## AuSbAs (space group P213, #198), at 1 GPa
LDA+SOC results
density of states within about 0.4 eV of the Fermi level: 0.414 states/eV per atom

## VMo3B4 (space group Cmc21, #36), Cmc21 order with 40% unlike pairs
r2SCAN-L results
density of states within about 0.4 eV of the Fermi level: 0.525 states/eV per atom